Computed values

MgZn5 (space group P-6m2), on the lattice of MgAl5 by DFT (r2SCAN) → ρλ along the c-axis 7.550 10⁻¹⁶ Ω m²
BaAuInGe2 (space group I-4m2), on the lattice of BaAuAgGe2 by DFT (PBEsol) → ρλ along the c-axis 32.65 10⁻¹⁶ Ω m²
hcp Rh (space group P6₃/mmc, no. 194) by DFT (PBEsol) → ρλ along the c-axis 2.664 10⁻¹⁶ Ω m²
SrNiGe (space group P4/nmm) by DFT (PBEsol) → ρλ along the c-axis 32.14 10⁻¹⁶ Ω m², Poisson's ratio (Voigt–Reuss–Hill average) 0.242, longitudinal sound velocity v_l (polycrystalline) 3.406 km s⁻¹, shear sound speed (polycrystalline) 1.987 km s⁻¹, Debye temperature (elastic) 236.7 K
C1 Ti2 (space group P4₂/mnm, no. 136), lattice parameters set to Zr₂C values by DFT (r2SCAN) → ρλ along the c-axis 9.907 10⁻¹⁶ Ω m²
LaV2Si2C (space group P4/mmm), on the lattice of LaMo2Si2C by DFT (PBEsol) → ρλ along the c-axis 31.78 10⁻¹⁶ Ω m²
Cu1 S3 Y2 (space group P3̄m1, no. 164) by DFT (r2SCAN) (remark: doubtful) → ρλ along the c-axis 283.4 10⁻¹⁶ Ω m²
VW4 (space group R-3m) by DFT (r2SCAN) → ρλ along the c-axis 9.962 10⁻¹⁶ Ω m²
B4 Hf1 Mg1 (space group P6/mmm, no. 191), superlattice with a 1 + 1 repeat by AM05 → ρλ along the c-axis 14.88 10⁻¹⁶ Ω m²
Ru2 W1 (space group P6₃/mmc, no. 194) by DFT (PBEsol) → ρλ along the c-axis 6.844 10⁻¹⁶ Ω m²
Y2Al (space group I4/mcm) by DFT (PBEsol) → ρλ along the c-axis 12.62 10⁻¹⁶ Ω m²
Cu1 Mg3 Pt2 (space group P4/mmm, no. 123) by DFT (r2SCAN) → ρλ along the c-axis 11.21 10⁻¹⁶ Ω m²